SrLaAlO₄(110) surface in I4mm | r2SCAN | specific surface energy: 1.3 J/m2
Mg₈Rh₅(210) surface in Fd3̄m | r2SCAN | specific surface energy: 1.3 J/m2
Ba₄Bi₂Te(100) surface in I4̄2d | r2SCAN+rVV10 | specific surface energy: 0.6 J/m2
ZnRe₃N₆(112̄5) surface in P6₃/mcm | PBEsol | specific surface energy: 1.4 J/m2
Ti3Ir2AlO in Fd-3m, (210) surface | PBEsol | specific surface energy: 2.5 J/m2
AgCdZnAlS4 in I-4, (110) surface | r2SCAN+rVV10 | specific surface energy: 0.9 J/m2
Ca₃TeSeS(101̄2) surface in P6₃mc | r2SCAN+rVV10 (remark: may be polar) | specific surface energy: 0.9 J/m2
LiTaO₃(101) surface in Pnma | r2SCAN | specific surface energy: 0.9 J/m2